Computed values

With rev-vdW-DF2//r2SCAN+rVV10, we obtain for the etch step (*CH2)2(*O)SiF + HF(g) + H2O(g) → (*CH2)2SiF2 + *OH + H2O(g) (HF breaking the Si-O back bond, with H2O as the proton's relay; CH2 in place of two of the site's O neighbours) on single-silanol-terminated (101) surface of α-cristobalite SiO$_2$ with a hydroxyl density of 4.9 nm⁻² (1.63 nm² surface cell) (remark: r2SCAN+rVV10 missed its lab check on barriers; a higher saddle may lie on the way; a lower path may exist; the saddle covers only a later part of the step) an activation barrier (from the adsorbed state) of 2.31 eV and a transition-state energy (relative to the separated reactants) of 0.99 eV.
Calculations on the etch step (*Si)GeCl3 + Cl(g) → *Si• + GeCl4(g) (Cl• breaking the last Ge-Si back bond, from the Ge side) on Si(111), with one H on each top Si atom (1.15 nm² cell) with rev-vdW-DF2//r2SCAN+rVV10 (remark: r2SCAN+rVV10 missed its lab check on barriers; semilocal DFT tends to lower or remove radicals' barriers) yield an activation barrier (from an intermediate) of 0.17 eV.
With RPBE//r2SCAN+rVV10, we obtain for the etch step (*Ge)SiH3 + HF(g) → *GeH + SiH3F(g) (HF breaking the last Si-Ge back bond) on Ge(111):H (1 H per top Ge) (1.25 nm² surface cell) (remark: r2SCAN+rVV10 missed its lab check on barriers) an activation barrier (from the adsorbed state) of 1.52 eV, a transition-state energy (relative to the separated reactants) of 1.54 eV and a reverse barrier (from the adsorbed products) of 2.31 eV.